DFT results

We ran DFT-r2SCAN on the (Be(Si)–F(i)) defect complex in 4H-silicon carbide (4H polytype, charge 0, Cs symmetry) and found that its length of the defect's F-C bond is 1.506 Å, its length of the defect's Be-F bond is 1.518 Å and its total magnetic moment (spin contribution) is 1 μ_B.